Computed values

Task: estimate the HSEsol result for PbB2O3F2 [P31m].
Answer: computed bandgap 6.7 eV

Task: estimate the LDA result for the (001) surface plane of Sc2TiO5 [Cmcm] (15.0 Å thick film).
Answer: electron affinity 4.4 eV

Q: What does HSE06 give for the (010) surface plane of BaC2 [C2/c] (7.1 Å thick film) (remark: doubtful: the cells may differ in a second way, such as a distortion that only some of them made, so their differences needn't come from the stated change)?
A: The surface energy σ is 0.6 J/m².

Q: What does HSE06 give for the (11-20) surface plane of KCaBr3 [R-3] (7.6 Å thick film)?
A: The average distance from each atom to its closest neighbor is 2.913 Å, the slab thickness d between the centres of the outermost atoms is 6.684 Å and the shortest interatomic distance is 2.788 Å.